DFT results

ordered Mg0.4Cd0.6Se0.4Te0.6 (#44) / PET-MAD-S 1.6+D3(BJ) (machine-learned potential) / cell volume per atom 31 Å3/atom
Sr2Te3Se3 (Cm) / DFT-r2SCAN / cell volume per atom 29 Å3/atom
CdAs2 (#92) / PET-OMAD-S (machine-learned potential) / cell volume per atom 27 Å3/atom
Hf2Ta2TeSe (Imma) / rVV10 / cell volume per atom 23 Å3/atom
ordered Cu2Si0.5Ge0.5Te3 (#8) / BLYP / cell volume per atom 30 Å3/atom
Mg3ZnN (Pm-3m) / DFT-PBEsol / cell volume per atom 15 Å3/atom
ordered ZrPtSi0.5Ge0.5 (#31) / DFT-PBEsol / cell volume per atom 16 Å3/atom
Ta2CoNi5Al4 (I4/mmm) / DFT-r2SCAN / cell volume per atom 12 Å3/atom
RbTl2ClBr2 (Cm) / DFT-PBEsol / cell volume per atom 35 Å3/atom
ZrV3Ni8Ga4 (#221) / DFT-PBEsol / cell volume per atom 12 Å3/atom
ordered CuTe0.5Se1.5 (#9) / DFT-PBEsol / cell volume per atom 22 Å3/atom
Cs3PS3 (#160) / DFT-r2SCAN / cell volume per atom 34 Å3/atom